compound & space group & case & method & lowest optical phonon at the zone centre (negative if imaginary) [cm⁻¹] \\
\hline
SnCdS$_{3}$ & R$\bar{3}$ & lattice parameters set to ZnSnS$_{3}$ values & r2SCAN+D3(BJ) & 49.44 \\
Bi$_{3}$PdZr$_{2}$ & P$\bar{4}$m2 & - & HISS & 48.99 \\
ZnRb$_{4}$P$_{2}$ & R$\bar{3}$m & - & MACE-MPA-0 (machine-learned potential) & 37.88 \\
SnCu & P6/mmm & - & vdW-DF2 & -27.26 \\